Simulation summary

the (100) monoclinic RhCuSe4 surface in P2/m, no. 10 (thickness t = 9.6 Å) was studied in hybrid DFT (HSE06) (remark: doubtful: it includes the strain energy of another functional's geometry), where its surface energy equals 0.55 J m⁻².
Within DFT-PBEsol, the (11-20) rhombohedral Ba2Pt6GaAs surface in R-3m, no. 166 (thickness t = 6.7 Å) is found to have a surface energy of 1.01 J m⁻².